| formula | symmetry | case | functional | volume [Å³/atom] |
|---|---|---|---|---|
| ordered NbS₁.₅Se₀.₅ | P3m1 | +1% (0001) biaxial strain | GFN1-xTB (tight binding) | 16.8 |